HSE06 ΔSCF on r2SCAN+rVV10 geometries run on aminated monoclinic HfO2(001), with 3.8 bridging NH2 and 3.8 bridging OH per nm², surface Hf atom (bonded to 5 O and N, and to F of the adsorbate; 1.1 Å below the adsorbate-free surface's top heavy atom; Hf-O 2.02 to 2.31 Å, Hf-N 2.23 Å, Hf-adsorbate F 2.01 Å) beside reacted ClF3 (split into ClF (with no bond to the surface) and 2 × F (on Hf)), coverage 0.95 per nm² (remark: its lab check passed, but had no case like this; the surface is metastable, as it has a lower form; its calibration, in a metal, may not carry over; other products may be lower; less sure for a transition metal in a compound) finished: E_B(Hf 4f7/2) (adsorbate-free surface E_vac = 0, calibrated to one experimental line) = 20.65 eV